First-principles data

- m-HfO2, carbon on the oxygen site: HSE06 hybrid DFT (remark: the host may rearrange around C_O(+6); C_O(+6) may not be converged) metastable transition level above valence band (+6/+5) 2.76 eV, metastable transition level below conduction band (+6/+5) 2.93 eV